HfZrO₄ (Pc), Mg–N defect pair (Mg_{Hf}–N_{O}), polar orthorhombic phase, Hf and Zr in alternate (001) planes, charge +2, spin 1/2, on the O site with 2 Hf and 1 Zr at a mean 2.11 Å, about C1 symmetry, nucleus: O with 2 Hf at 2.12 to 2.21 Å and 2 Zr at 2.13 to 2.29 Å, 2.56 Å from the atom with the most spin
functional: r2SCAN on HSE06 geometries
¹⁷O nuclear quadrupole coupling e²Qq/h: -1.34 MHz
Voronoi spin population of the atom: 0.017 electrons

sapphire (Al₂O₃), F–N defect pair (F_{O}–N_{O}), charge -1, spin 1/2, about C1 symmetry, nucleus: O with 4 Al at 1.86 to 1.90 Å, 1.87 Å from the atom with the most spin
functional: PBEsol on HSE06 geometries
remark: this charge is never the stable one; the sign means little, as η is near 1
¹⁷O nuclear quadrupole coupling e²Qq/h: -1.68 MHz

HfO2 (Pca21), Ta on Hf's site, charge -2, spin 1/2, about C1 symmetry, nucleus: O with 3 Hf at 2.05 to 2.49 Å and 1 Ta at 2.10 Å, 2.1 Å from the atom with the most spin
functional: r2SCAN on HSE06 geometries
remark: this charge is never the stable one; the electron may be partly the host's own
¹⁷O nuclear quadrupole coupling e²Qq/h: -1.33 MHz
Voronoi spin population of the atom: 0.054 electrons

m-ZrO₂, Co incorporated on the Zr sublattice, charge +2, spin 5/2, about C1 symmetry, nucleus: O with 1 Co at 1.92 Å and 3 Zr at 2.21 to 2.40 Å, 1.92 Å from the atom with the most spin
functional: r2SCAN on HSE06 geometries
remark: a lower, rearranged state exists; the ground state is unsure
¹⁷O nuclear quadrupole coupling e²Qq/h: -4.04 MHz
Voronoi spin population of the atom: 0.103 electrons